Computed values

Compound	Case	Method	Remark	Result
amorphous-phase InGaZnO4	Ga atom (bonded to 5 O; 2.88 Å from the defect) at interstitial H (charge -1; as a hydroxyl; nearest metals Zn at 2.5 Å, Zn at 2.6 Å, In at 2.6 Å, In at 2.8 Å and Ga at 2.9 Å)	LAK on r2SCAN geometries	such values missed their lab check; a learned potential made the glass; metals trap two of the electrons, and in HSE06 such forms are almost never as stable as charge +1; includes a lasting rearrangement of the glass	C_Q(⁷¹Ga) -25.4 MHz
amorphous oxide with a metal composition of In:Ga:Zn = 1:3:6	Ga atom (bonded to 5 O at 1.82 to 2.09 Å), pristine structure from quench run 2	LAK on r2SCAN geometries	such values missed their lab check; a learned potential made the glass	C_Q(⁷¹Ga) -22.8 MHz
amorphous GaZnO_x (Ga/Zn = 2/1)	Ga atom (bonded to 5 O; 3.59 Å from the defect) at an O vacancy holding one H (charge +1; as H on metal; the missing O was bonded to 2 Ga and 1 Zn; nearest metals Ga at 1.8 Å, Zn at 2.2 Å, Ga at 2.8 Å, Ga at 3.1 Å and Ga at 3.3 Å)	LAK on r2SCAN geometries	such values missed their lab check; a learned potential made the glass	C_Q(⁷¹Ga) 11.1 MHz
amorphous oxide with a metal composition of In:Ga:Zn = 2:1:1	Ga atom (bonded to 4 O at 1.79 to 1.90 Å), pristine structure from quench run 5	LAK on r2SCAN geometries	such values missed their lab check; a learned potential made the glass	C_Q(⁷¹Ga) 16.5 MHz
amorphous oxide with a metal composition of In:Ga:Zn = 1:3:2	Ga atom (bonded to 4 O at 1.83 to 1.90 Å) (the higher in coupling of 2 such), pristine structure from quench run 1	HSE06 on r2SCAN geometries	such values missed their lab check; a learned potential made the glass	C_Q(⁷¹Ga) 14.8 MHz
amorphous oxide with a metal composition of In:Ga:Zn = 1:4:1	Ga atom (bonded to 4 O; 2.77 Å from the defect) at an O vacancy (charge +2; the missing O was bonded to 1 In and 2 Ga; nearest metals In at 2.2 Å, Ga at 2.7 Å, Ga at 2.8 Å, In at 3.3 Å and Ga at 3.5 Å)	LAK on r2SCAN geometries	such values missed their lab check; a learned potential made the glass	C_Q(⁷¹Ga) 43.3 MHz
amorphous In-Ga-Zn oxide (In:Ga:Zn = 1:2:1)	Ga atom (with a share of the trapped electrons; neighbours O at 1.86, 1.87 and 1.91 Å; nearest metal Zn at 2.70 Å; 1.61 Å from the defect) at an O vacancy (charge 0; the missing O was bonded to 2 Ga and 1 Zn; nearest metals Zn at 1.6 Å, Ga at 1.6 Å, Ga at 1.6 Å, Ga at 3.1 Å and Ga at 3.3 Å)	LAK on r2SCAN geometries	such values missed their lab check; a learned potential made the glass	C_Q(⁷¹Ga) 9.2 MHz; EFG asymmetry parameter η 0.48
amorphous InGaO_x (In/Ga = 1/1)	Ga atom (bonded to 4 O; 3.32 Å from the defect) at interstitial H (charge -1; as H on metal; nearest metals Ga at 1.7 Å, In at 2.0 Å, Ga at 3.3 Å, In at 3.3 Å and In at 3.4 Å)	HSE06 on r2SCAN geometries	such values missed their lab check; a learned potential made the glass; usually not the lowest form at this charge	C_Q(⁷¹Ga) 12.3 MHz
amorphous In-Ga-Zn oxide (In:Ga:Zn = 2:3:1)	Ga atom (bonded to 5 O; 2.35 Å from the defect) at interstitial H (charge -1; as a hydroxyl; nearest metals Ga at 2.3 Å, Ga at 2.4 Å, Ga at 2.5 Å, In at 2.5 Å and In at 2.8 Å)	LAK on r2SCAN geometries	such values missed their lab check; a learned potential made the glass; it may ionize in a larger cell; metals trap two of the electrons, and in HSE06 such forms are almost never as stable as charge +1; the sign means little, as η is near 1	C_Q(⁷¹Ga) 9.1 MHz
amorphous InGaO_x (In/Ga = 1/5)	Ga atom (bonded to 4 O at 1.85 to 1.89 Å) (the lower in coupling of 2 such), pristine structure from quench run 2	LAK on r2SCAN geometries	such values missed their lab check; a learned potential made the glass	C_Q(⁷¹Ga) 12.0 MHz
amorphous oxide with a metal composition of In:Ga:Zn = 4:2:3	Ga atom (bonded to 5 O; 3.76 Å from the defect) at interstitial H (charge -1; as H on metal; nearest metals In at 1.9 Å, In at 1.9 Å, Zn at 3.5 Å, Zn at 3.5 Å and In at 3.6 Å)	LAK on r2SCAN geometries	such values missed their lab check; a learned potential made the glass; usually not the lowest form at this charge; includes a lasting rearrangement of the glass	C_Q(⁷¹Ga) 14.0 MHz
amorphous In-Ga-Zn oxide (In:Ga:Zn = 2:2:1)	Ga atom (bonded to 4 O at 1.82 to 1.88 Å) (the lower in coupling of 2 such), defect-free, quenched sample 8	DFT (r2SCAN)	such values missed their lab check; a learned potential made the glass	C_Q(⁷¹Ga) 14.2 MHz; EFG asymmetry parameter η 0.34
amorphous GaZnO_x (Ga/Zn = 1/1)	Ga atom (bonded to 4 O; 3.61 Å from the defect) at interstitial H (charge -1; as a hydroxyl; nearest metals Ga at 2.4 Å, Zn at 2.4 Å, Zn at 2.7 Å, Zn at 3.1 Å and Zn at 3.2 Å)	HSE06 on r2SCAN geometries	such values missed their lab check; a learned potential made the glass; metals trap two of the electrons, and in HSE06 such forms are almost never as stable as charge +1; includes a lasting rearrangement of the glass	C_Q(⁷¹Ga) 14.7 MHz
amorphous In-Ga-Zn oxide (In:Ga:Zn = 2:1:3)	Ga atom (bonded to 4 O; 3.77 Å from the defect) at interstitial H (charge -1; as H on metal; nearest metals Zn at 1.7 Å, In at 2.0 Å, Zn at 3.0 Å, In at 3.0 Å and Zn at 3.5 Å)	HSE06 on r2SCAN geometries	such values missed their lab check; a learned potential made the glass; usually not the lowest form at this charge	C_Q(⁷¹Ga) -9.8 MHz
amorphous GaZnO_x (Ga/Zn = 5/1)	Ga atom (bonded to 4 O; to 5 O without the defect; 3.94 Å from the defect) at an O vacancy (charge 0; the missing O was bonded to 2 Ga and 2 Zn; nearest metals Zn at 1.6 Å, Ga at 1.6 Å, Zn at 2.2 Å, Ga at 2.3 Å and Ga at 3.2 Å)	HSE06 on r2SCAN geometries	such values missed their lab check; a learned potential made the glass	C_Q(⁷¹Ga) 20.4 MHz
amorphous oxide with a metal composition of In:Ga:Zn = 1:1:2	Ga atom (bonded to 4 O at 1.78 to 1.90 Å), pristine structure from quench run 1	DFT (r2SCAN)	such values missed their lab check; a learned potential made the glass	C_Q(⁷¹Ga) -22.8 MHz; EFG asymmetry parameter η 0.47